According to r2SCAN meta-GGA, TaO2 (tantalum(IV) oxide) (space group P2_1/c, #14) has a formation energy per atom of -2.9 eV atom⁻¹.

At the r2SCAN meta-GGA level, CaNi2As2 (space group I4/mmm, #139) shows a formation energy per atom of -0.7 eV atom⁻¹.

At the r2SCAN meta-GGA level, a disordered solid solution of ZnGaRhO4 (space group Fd-3m, #227) shows a formation energy per atom of -1.6 eV atom⁻¹.

At the r2SCAN+rVV10 level, Ga4SbAs3 (space group P-43m) shows a formation energy per atom of -0.4 eV atom⁻¹.

According to r2SCAN+rVV10, MnRhBi3 (space group Cmmm) has a formation energy per atom of -0.2 eV atom⁻¹.

According to r2SCAN meta-GGA, a random alloy of ZnGe0.625Si0.375P2 (space group I-42d) has a formation energy per atom of -0.3 eV atom⁻¹.

At the r2SCAN+rVV10 level, InGeS3 (space group P-31m, #162) shows a formation energy per atom of -0.6 eV atom⁻¹.

According to r2SCAN+rVV10, Hg2Cd2ZnTe5 (space group I-4m2, #119) has a formation energy per atom of -0.4 eV atom⁻¹.

At the r2SCAN meta-GGA level, a random alloy of Lu1.5In0.5Si2O7 (space group C2/m) shows a formation energy per atom of -3.2 eV atom⁻¹.

According to r2SCAN meta-GGA, a disordered solid solution of (ScxIn1−x)2Si2O7 (x = 0.1) (space group C2/m, #12) has a formation energy per atom of -2.6 eV atom⁻¹.

According to r2SCAN meta-GGA, Fe2VSe4 (space group C2/m, #12) has a formation energy per atom of -0.6 eV atom⁻¹.

At the r2SCAN meta-GGA level, a disordered solid solution of (ScxIn1−x)2Si2O7 (x = 0.9) (space group C2/m, #12) shows a formation energy per atom of -3.3 eV atom⁻¹.